- Si-O bond cleavage in Si(OH)3-OB(OH)2 (a borosilicate glass cluster model) by HF with H3O⁺ in aqueous solution, 3 further explicit waters, etchant at 1 mol/L, its parts already together, associative path: r²SCAN-D4/SMD//B3LYP-D4 (remark: this method missed its lab check) Gibbs energy barrier at 25 °C (largest rise from the reactants or any minimum reached first) 53.3 kJ/mol, log10 of the Eyring rate per bond in s⁻¹ (25 °C, 1 mol/L of preassociated etchant) 3.5
- gaseous InI3, name: indium triiodide: binary-encounter-Bethe (BEB) theory on Hartree-Fock orbitals with an ωB97M-V threshold (remark: not checked against measurements) peak total electron-impact ionization cross section 18.6 Å², electron energy at the peak of the ionization cross section 57 eV
- Sn-doped polar orthorhombic Hf0.5Zr0.5O2 (Pca2₁) with Sn on 6.25% of cation sites, stress-free, one quasi-random Hf15Zr15Sn2O64 cell: r2SCAN (remark: not checked against measurements) lattice constant a 5.275 Å, lattice constant b 5.047 Å, lattice constant c 5.080 Å
- wurtzite-structure ZnO with 41.7% of its cation sites occupied by Mg, stress-free, one quasi-random Zn28Mg20O48 cell: r2SCAN (remark: not checked against measurements) electromechanical coupling kt² 13.2 %
- Mo(C6H6)2 adsorbed on Si-terminated Mo3Si(110): rev-vdW-DF2 longest Mo-C bond length within the adsorbate 2.29 Å, C-C bond length within the adsorbate 1.42 Å
- isolated neutral S–Fe diatomic system, lowest electronic state found, head-on collision, by centre-of-mass energy: scalar-relativistic CCSD(T) (remark: not checked against measurements) distance of closest approach (at 1000 eV) 0.4679 Å, distance of closest approach (at 3000 eV) 0.3117 Å
- m-phase HfO2 (P21/c) with a silicon content of 6.25% of all cations, clamped to the polar phase's (111) plane at -1% biaxial strain, in its own lowest orientation, one quasi-random Hf30Si2O64 cell: HSE06 on r²SCAN+rVV10 geometries (remark: not checked against measurements; the monoclinic phase is strongly distorted) theoretical band gap (counting any defect levels) 6.14 eV
- Sc-N hydrolysis step in acidic wet etching of ScN (modeled by the Sc(OH)2(H2O)-NHSc(OH)2(H2O) cluster) with aqueous H3O⁺, 3 further explicit waters, etchant at 1 mol/L, hydrolysis: ωB97M-V/C-PCM//B3LYP-D4 (remark: this method missed its lab check; the change with temperature is unreliable; the metal has fewer neighbors than in many solids, so may react far more easily than its film; the metal may hold too few waters; ωB97M-V's barriers on metals are below measured ones; forms with a further bridge, which can be much lower, were left out) log10 of the Eyring rate per bond in s⁻¹ (80 °C, 1 mol/L of etchant) 2.5, log10 of the Eyring rate per bond in s⁻¹ (160 °C, 1 mol/L of etchant) 4.2
- Ir in Fm-3m, No. 225, unsupported 3.11-nm-thick nanosheet with (111) faces, made, 14 atomic layers: r2SCAN density of states at the Fermi level 1.00 states/(eV atom)
- amorphous Si3N4 with 4.3 NH2 and 4.3 NH per nm², reaction iPrOH → OiPr* + H* (by O-H scission, opening one of the surface's Si-N bonds; iPrOH = isopropanol), 1.16 nm² cell: HSE06-D3(BJ)//r²SCAN+rVV10 (remark: not checked against measurements; its edge-sharing tetrahedra may be unusually reactive; one patch of a glass that a learned potential made; the slab has a lower form) reaction energy (from the separated reactants to the adsorbed products) -1.03 eV
- interfacial In in the Cu(111)/Ta-TaN(0001) coincidence interface (Ta-terminated TaN, WC structure type), one solute atom per 0.66 nm², matched at 4:3 surface cells, rotated by 30°, TaN strained by -0.6% and -0.6%: r2SCAN (remark: this method missed its lab check; an idealized interface, with no sites tried inside the TaN; the host has moments that may be an artifact; the conductor would break within itself first) Rice-Wang change in the work of separation per solute atom (negative if embrittling) (solute on the TaN fracture surface) -1.07 eV, change in the work of separation per area (solute on the TaN fracture surface) -0.26 J/m²
- the gas-phase reaction As(NEt2)3 → AsH(NEt2)2 + EtN=CHMe: ωB97M-V//PBE0-D3(BJ) (remark: not checked against measurements) reaction enthalpy at 298 K 78.9 kJ/mol, Gibbs energy of reaction at 298 K and 1 bar 18 kJ/mol, Gibbs energy of reaction at 500 K and 1 bar -25 kJ/mol, Gibbs energy of reaction at 700 K and 1 bar -68 kJ/mol
- Si (001) (2×1 phase, H-capped elsewhere), band of the symmetric Ge-H stretch of GeH3 bonded to Ge (one mode per cell) at the reacting site after the step GeH4(g) → GeH3* + H* (at the two atoms of one dimer (bare Ge and bare Ge)), 2.4 nm² cell: PBEsol (remark: not checked against measurements; the product may have lower forms) infrared intensity (per cell, field normal to the surface) 25 km/mol
- gas-phase dissociation AlMeEt → AlMe + C2H5: B2GP-PLYP-D3(BJ)//ωB97X-D3(BJ) (remark: not checked against measurements) bond dissociation energy at 0 K 1.63 eV
- α-cristobalite SiO2(101) with 4.9 single silanols per nm², etch step (*O)3SnF + HCl(g) → (*O)2SnClF···*OH (HCl adding across the Sn-O back bond; Sn in place of the reacting Si atom), 1.63 nm² cell: transition-state theory on HSE06-D3(BJ)//r²SCAN+rVV10 with a ωB97M-V cluster correction (remark: r2SCAN+rVV10 missed its lab check on barriers) log10 of the rate of crossing the barrier in s⁻¹ (from the gas at 1 Torr, per free site, 25 °C) 4.1, log10 of the rate of crossing the barrier in s⁻¹ (from the gas at 1 Torr, per free site, 250 °C) 3.4, log10 of the rate of crossing the barrier in s⁻¹ (from the gas at 1 Torr, per free site, 600 °C) 3.1, log10 of the rate constant of crossing the barrier in s⁻¹ (from the adsorbed state, 25 °C) 6.5, log10 of the rate constant of crossing the barrier in s⁻¹ (from the adsorbed state, 250 °C) 8.9, log10 of the rate constant of crossing the barrier in s⁻¹ (from the adsorbed state, 600 °C) 10.2
- lone potassium atom on a free-standing one-layer 1T-PtSe2 membrane with one missing Se atom in the top face: rev-vdW-DF2 on r²SCAN+rVV10 geometries (remark: the same calculation in r2SCAN+rVV10 missed its lab check) binding energy (at its deepest site, against the free atom, positive if bound) 2.62 eV, energy relative to an adatom on the pristine sheet (at its deepest site) -0.84 eV